Calculated properties

Formula & System & Functional & Remark & log10 θ$_{mol}$,eq (fractional, non-reactive) at 250 °C \\
\hline
amorphous HfO$_2$ with 6.7 OH/nm² & (cyclopentadienyl)trimethoxohafnium adsorbed, 1.19 nm² surface unit cell, gas-phase pressure of 10 Pa & transition-state theory on rev-vdW-DF2//r2SCAN+rVV10 & not checked against measurements; one patch of a glass that a learned potential made & -0.3 \\